Calculated properties

Calculations on an In atom (bonded to 6 O; 3.67 Å from the defect) at interstitial H (charge -1; as a hydroxyl; nearest metals Zn at 2.2 Å, In at 2.3 Å, In at 2.6 Å, In at 2.8 Å and In at 3.4 Å) in amorphous In-Zn-O with In:Zn = 5:1 with r2SCAN (remark: such values missed their lab check, which had only other elements; a learned potential made the glass; it may ionize in a larger cell; metals trap two of the electrons, and in HSE06 such forms are almost never as stable as charge +1) yield a quadrupole coupling C_Q of ¹¹⁵In of 152 MHz and a field-gradient asymmetry η of 0.11.
Calculations on Sn on B's site in cubic BAs (F-43m) (in its lowest form at each charge) with HSE06 (remark: not checked against measurements) yield a relaxation volume (charge +1, Fermi level at the valence band top) of 24.4 Å³, a relaxation volume (charge +1, Fermi level at the conduction band bottom) of 23.3 Å³, a slope of the formation energy with tensile biaxial strain in the (001) plane (charge +1, Fermi level at the valence band top) of -337 meV/% and a slope of the formation energy with tensile strain under uniaxial stress along [110] (charge +1, Fermi level at the valence band top) of -165 meV/%.
Calculations on hydrogen at an interstitial site complexed with a zinc-for-aluminum substitution (H_i–Zn_Al) in sapphire (Al2O3) (charge +2, spin 1, about C1 symmetry, nucleus: O with 4 Al at 1.88 to 2.03 Å, 4.46 Å from the atom with the most spin) with r2SCAN on HSE06 geometries (remark: in a test radical the isotropic part was over 25% off the all-electron value) yield an isotropic ¹⁷O hyperfine coupling a of -15.9 MHz and an axial ¹⁷O hyperfine coupling b (A∥ = a + 2b) of -15.7 MHz.
Calculations on the reaction Ir(MeCp)(cod)* → Ir(cod)* + (MeCp)* on Ir(111) precovered with 5.0 O per nm² (1.61 nm² cell, cod: 1,5-cyclooctadiene) with harmonic transition-state theory on rev-vdW-DF2 (remark: this method missed its lab check on clean surfaces' barriers; the barrier may be too high, as the path starts above the reactants' lowest state; the saddle is mainly another motion than the bond's breaking; may be too fast, as any rise to the separated fragments isn't counted) yield a log10 of the forward rate constant in s⁻¹ (200 °C) of 2.2, a log10 of the forward rate constant in s⁻¹ (300 °C) of 4.1 and a log10 of the forward rate constant in s⁻¹ (400 °C) of 5.5.
With r2SCAN, we obtain for a gold-for-zinc substitution (Au_Zn) in Mg1 O2 Zn1 (Pmc2_1, no. 26) (ordered alloy) (remark: this charge state isn't settled) a distance from the Au atom to its nearest neighbour, O (charge +1) of 2.09 Å and a displacement of the Au atom from the lattice site (charge +1) of 0.31 Å.
With r2SCAN, we obtain for Mg hopping along the coincidence-site interface of Rh(111) with Si-terminated cubic 3C-SiC(111) (surface cell ratio 4:3, misorientation 30°, ε1 = 0.7% and ε2 = 0.7% in SiC) (remark: this method missed its lab check; an idealized interface) a migration barrier of the pair of substitutional Mg and a vacancy on Rh sites (along [-101]) of 1.88 eV and a migration barrier of the pair of substitutional Mg and a vacancy on Rh sites (along [1-21]) of 1.88 eV.
With PBEsol, we obtain for GB diffusion of H in the Σ5 (210)[001] symmetric tilt GB of fcc Cu (remark: the same calculation in r2SCAN missed its lab check) an energy of the substitutional H above the most stable state of H there of 0.31 eV and an energy of the interstitial H above the most stable state of H there of 0.00 eV.
With HSE06 ΔSCF on r2SCAN+rVV10 geometries, we obtain for a Si atom (bonded to 2 F, and to O and Hf of the surface) of intact adsorbed SiF2 on hydroxylated monoclinic HfO2(-111), with 2.3 terminal OH and 2.3 bridging OH per nm² (coverage 0.76 per nm²) (remark: its lab check passed, but had no case like this) a core-level Si 2p3/2 binding energy (from the vacuum level of the adsorbate-free surface, calibrated to one measured line) of 107.26 eV.
With ωB97M-V/SMD//B3LYP-D4, we obtain for the aqueous cleavage of the Si-N bond of Si(NH2)3-NHBH2 (a cluster model of SiBN) by water (helped by H3PO4) (3 further explicit waters, etchant at 1 mol/L, associative path) (remark: this method missed its lab check; the change with temperature is unreliable; probably overstates the barrier, as another protonated group would leave first; ωB97M-V's Si-N barriers are far below those from measured etch rates) a Gibbs energy barrier at 80 °C (largest rise from the reactants or any minimum reached first, even off the path) of 95.5 kJ/mol, a log10 of the Eyring rate per bond in s⁻¹ (80 °C, 1 mol/L of etchant) of -1.3, a Gibbs energy barrier at 160 °C (largest rise from the reactants or any minimum reached first, even off the path) of 95.1 kJ/mol and a log10 of the Eyring rate per bond in s⁻¹ (160 °C, 1 mol/L of etchant) of 1.5.
Calculations on 2H-MoS2:Zr (P63/mmc, 12.5% Mo-site substitution, [Zr] = 2.3×10²¹ cm⁻³) (bulk layered compound, periodic impurities in the neutral charge state, lattice vectors from r2SCAN+rVV10 before doping, SOC off) with r2SCAN on r2SCAN+rVV10 geometries (remark: the same calculation in HSE06 missed its lab check) yield a calculated change in the band gap on doping (between the host-like band edges) of -0.206 eV.
Calculations on Sc on Si's site next to interstitial O in 4H-SiC (P63mc) (4H polytype, charge -3, on the Si site with 4 C at 1.88 to 1.89 Å, atom: O with 3 Si at 1.76 to 1.78 Å, 1 Sc at 1.98 Å and 2 C at 2.29 Å, part of the defect) with PBEsol ΔSCF on r2SCAN geometries (remark: such values missed their lab check) yield a core-level O 1s binding-energy shift (relative to O on C's site at charge +2) of -4.90 eV.
Calculations on vacancy-compensated Er-doped Pca2₁ HfO2, Er on 6.25% of cation sites and vacancies on 1.56% of O sites ((001)-oriented film at -2% epitaxial strain, biaxial, one Hf30Er2O63 special quasirandom structure, uniform switching in which polar layers become spacers and vice versa) with LDA (remark: not checked against measurements) yield a switching barrier of 60.1 meV per formula unit, an energy of the reversed state relative to the start, with the dopants left in place of 22.4 meV per formula unit and a spontaneous polarization (half the charge switched along c) of 56.4 μC/cm².
Calculations on an In atom (bonded to 5 O; 3.90 Å from the defect) at interstitial H (charge -1; as a hydroxyl; nearest metals Ga at 2.3 Å, Ga at 2.5 Å, Ga at 2.6 Å, Ga at 2.7 Å and Ga at 2.9 Å) in amorphous In-Ga-O with In:Ga = 1:5 with r2SCAN (remark: such values missed their lab check, which had only other elements; a learned potential made the glass; metals trap two of the electrons, and in HSE06 such forms are almost never as stable as charge +1; includes a lasting rearrangement of the glass) yield a quadrupole coupling C_Q of ¹¹⁵In of -253 MHz and a field-gradient asymmetry η of 0.53.
Calculations on an iron-for-germanium substitution (Fe_Ge) in tetragonal GeO2 (μ_tot(q = 0) = 4 μB, μ_tot(q = -1) = 5 μB, q = 0 in a metastable atomic configuration) with DD-r2SCAN (remark: such barriers missed their lab check, and real ones can be far lower) yield a classical capture barrier from the configuration-coordinate curves (electron capture at charge 0) of 1.19 eV, a Marcus capture barrier (electron capture at charge 0) of 1.84 eV and a Marcus capture barrier (hole capture at charge -1) of 0.01 eV.
Calculations on reacted SiH2Cl2 (split into ClH2Si (on O) and Cl (with no bond to the surface)) on AlN(0001), with OH on three in four of the top Al atoms and H2O on the rest (coverage 1.00 per nm²) with r2SCAN on r2SCAN+rVV10 geometries (remark: the slab has an unscreened polarization field; the surface is metastable, as it has a lower form; other products may be lower) yield a shift of the vacuum level by the adsorbate (relative to the adsorbate-free surface) of 1.08 eV.
Calculations on a Zn atom (bonded to 4 O; 3.22 Å from the defect) at an O vacancy holding one H (charge -1; as H on metal; the missing O was bonded to 2 In and 2 Zn; nearest metals Zn at 1.5 Å, In at 1.7 Å, Zn at 2.1 Å, In at 2.5 Å and In at 3.5 Å) in amorphous In-Ga-Zn oxide (In:Ga:Zn = 2:1:3) with r2SCAN (remark: such values missed their lab check; a learned potential made the glass; it may ionize in a larger cell; metals trap two of the electrons, and in HSE06 such forms are almost never as stable as charge +1) yield a quadrupole coupling C_Q of ⁶⁷Zn of 25.0 MHz and a field-gradient asymmetry η of 0.86.
With r2SCAN+rVV10, we obtain for initially bare GaAs(110), after adsorbing 17.7 Br per nm² (1.35 nm² cell) (remark: a lower structure may exist; a rebuilt layer, which a real surface needn't reach) a mean Bader charge before the modification (lifted surface Ga bonded to 2 Br of the added atoms) of 0.73 e, a mean Bader charge after the modification (lifted surface Ga bonded to 2 Br of the added atoms) of 1.07 e, a mean length of the intact back bonds to As before the modification (lifted surface Ga bonded to 2 Br of the added atoms) of 2.471 Å and a mean length of the intact back bonds to As after the modification (lifted surface Ga bonded to 2 Br of the added atoms) of 2.399 Å.
Calculations on the band of the O-H stretch of weakly hydrogen-bonded OH bonded to Si (one mode per cell) at the reacting site after the step O-H* + HfCl4 → O-HfCl3* + HCl on hydroxylated α-quartz SiO2(0001) with 9.7 geminal Si–OH per nm² (in-plane cell area of 1.4 nm²) with r2SCAN+rVV10 (remark: not checked against measurements; the product may have lower forms) yield an infrared intensity (per cell, field normal to the surface) of 73 km/mol.
Calculations on the band of the wag of SiH2 bonded to two O (mixed with the antisymmetric Si-O stretch of O bonded to Ga and Si; one mode per cell) at the reacting site after the step O-H* + O-SiH3* → (O)2SiH2* + H2 (earlier: SiH3(NiPr2) binds at O-H and loses NiPr2 as HNiPr2) on InGaZnO4 (amorphous, surface OH: 6.9 nm⁻²) (in-plane cell area of 1.2 nm²) with PBEsol (remark: such values missed their lab check in r2SCAN+rVV10; one small patch, and a learned potential made the glass; the product may have lower forms) yield a harmonic wavenumber of 890 cm-1.
Calculations on a silicon antisite on the hafnium site complexed with a phosphorus-for-silicon substitution (Si_Hf–P_Si) in hafnon (HfSiO4) (charge-state-specific ground-state geometry) with HSE06 (remark: its two charges lie on unlike sites or axes; not checked against measurements) yield a transition level above valence band (0/-1) of 5.11 eV, a pressure coefficient of the transition level's height above the valence band (0/-1) of 55 meV/GPa and a pressure coefficient of the transition level's depth below the conduction band (0/-1) of -30 meV/GPa.
Calculations on a hafnium-for-magnesium substitution (Hf_Mg) in rock-salt MgO (spin state with total moment 1 μB for defect charge +1 and 2 μB for defect charge 0) with r2SCAN (remark: from an extrapolated curve; such values missed their lab check) yield a relaxation energy (charge 0, from the geometry of charge +1) of 1.16 eV and a Huang Rhys factor (charge 0, from the geometry of charge +1) of 18.
Calculations on TaF5 adsorbed on Si-terminated TaSi2(10-12) precovered with 6.5 CH3 per nm² (1.53 nm² cell) with rev-vdW-DF2 (remark: the surface itself rearranges) yield a longest Ta-F bond length within the adsorbate of 1.90 Å.
With HSE06, we obtain for a fluorine-for-oxygen substitution complexed with a fluorine-for-oxygen substitution (F_O–F_O) in N2 O1 Si2 (Cmc2_1, no. 36) (charge -1, spin 1/2, about Cs symmetry, nucleus: N with 3 Si at 1.72 to 1.77 Å, 1.77 Å from the atom with the most spin, mean of 2 alike) (remark: this charge is never the stable one) a principal ¹⁴N hyperfine value (smallest in size) of 16.0 MHz, a principal ¹⁴N hyperfine value (middle in size) of 16.2 MHz, a principal ¹⁴N hyperfine value (largest in size) of 21.1 MHz and a core-polarization part of the isotropic ¹⁴N hyperfine coupling of -1.11 MHz.
With HSE06, we obtain for a Ga vacancy plus added H near the amorphous HfO2/amorphous InGaZnO4 interface (depth in a-InGaZnO4 = 1.0 Å, relative to interface 1) (remark: one site in one model) a net spin moment (charge state 0) of 0.00 μB, a length of the H atom's shortest bond, to O (charge state 0) of 0.976 Å and an intrinsic atomic orbital (IAO) charge of the H atom (charge state 0) of 0.38 e.
Calculations on an O atom (bonded to 1 In and 3 Zn; 3.33 Å from the defect) at an O vacancy (charge 0; the missing O was bonded to 2 Ga and 1 Zn; nearest metals Ga at 1.3 Å, Zn at 1.9 Å, Ga at 2.7 Å, Zn at 2.8 Å and In at 3.4 Å) in amorphous In-Ga-Zn-O (In:Ga:Zn = 2:1:2) with r2SCAN (remark: such values missed their lab check; a learned potential made the glass; includes a lasting rearrangement of the glass) yield a quadrupole coupling C_Q of ¹⁷O of 2.04 MHz and a field-gradient asymmetry η of 0.66.
With RPBE//rev-vdW-DF2, we obtain for the breakup of surface-bound CH3OH into adsorbed CH3 and OH fragments on the (10-15) face of ruthenium already carrying 8.9 CO per square nanometer (in-plane cell area 1.35 nm²) (remark: the layer rearranges into a higher form than its reference, and a lower one may exist; the search may have missed a lower arrangement of the layer; the reactant is unbound in this method, so this means little) an activation barrier from the adsorbed reactant of 1.62 eV.
With HSE06, we obtain for a platinum-for-hafnium substitution (Pt_Hf) in Hf1 O4 Zr1 (Pc, no. 7) (polar orthorhombic phase, Hf and Zr in alternate (001) planes, charge -1, spin 1/2, about C1 symmetry, nucleus: O with 1 Pt at 2.07 Å, 1 Hf at 2.17 Å and 2 Zr at 2.18 to 2.27 Å, 2.07 Å from the atom with the most spin) a net p spin on the atom (in its PAW sphere) of 0.012 electrons.
With r2SCAN+rVV10, we obtain for a short-circuited capacitor of tetragonal P4mm PbTiO3(001) with O-terminated IrO2(110) electrodes (11 cation planes thick, ending in TiO2, rutile IrO2 strained to fit the film, abrupt single-domain model, planes counted from the interface that the polarization points away from) (remark: not checked against measurements; an electrode reconstructed) a density of states at the Fermi level in cation plane 7 of 1.1e-05 per eV per cation, a density of states at the Fermi level in cation plane 8 of 3.2e-05 per eV per cation, a density of states at the Fermi level in cation plane 9 of 0.00027 per eV per cation, a density of states at the Fermi level in cation plane 10 of 0.014 per eV per cation and a density of states at the Fermi level in cation plane 11 of 0.047 per eV per cation.
Calculations on W diffusion along the Σ11 (113)[1-10] symmetric tilt grain boundary in fcc Rh with PBEsol (remark: the same calculation in r2SCAN missed its lab check) yield a migration barrier of the pair of substitutional W and a vacancy on Rh sites (along [1-10]) of 1.15 eV and a migration barrier of the pair of substitutional W and a vacancy on Rh sites (along [33-2]) of 2.20 eV.
Calculations on iron at an interstitial site complexed with substitutional gold (Fe_i–Au_Si) in diamond cubic Si (Fd-3m, no. 227) (charge -1, spin 2, about Cs symmetry, nucleus: Si with 3 Si at 2.33 to 2.34 Å, 1 Au at 2.41 Å and 1 Fe at 2.88 Å, 2.88 Å from the atom with the most spin) with PBEsol on HSE06 geometries (remark: the ground state is unsure; another electronic state than HSE06's; not a gapped ground state in this method; the isotropic part lacks core polarization) yield an isotropic ²⁹Si hyperfine coupling a of -11.7 MHz and an axial ²⁹Si hyperfine coupling b (A∥ = a + 2b) of -1.50 MHz.
Calculations on a manganese-for-tin substitution (Mn_Sn) in cassiterite (SnO2) (neutral defect with 3 unpaired electrons) with PBEsol yield an on-site force constant of Mn (softest direction) of 17.7 eV/Å², an on-site force constant of Mn (intermediate direction) of 19.6 eV/Å² and an on-site force constant of Mn (stiffest direction) of 26.8 eV/Å².
Calculations on solid Bi(C3HF6O)3(py)2 (C3HF6O has SMILES [O-]C(C(F)(F)F)C(F)(F)F) (molecular crystal, space group P32, 3 formula units per primitive cell) with rev-vdW-DF2 (remark: this method missed its lab check on differences between like compounds; this functional's sublimation energies depend on the pseudopotentials) yield a static sublimation energy (no vibrations) of 159.7 kJ/mol, a sublimation enthalpy at 298 K of 154.2 kJ/mol, an energy to separate the crystal into unrelaxed molecules of 185.4 kJ/mol and an energy change of a free molecule on relaxing from its shape in the crystal of -25.6 kJ/mol.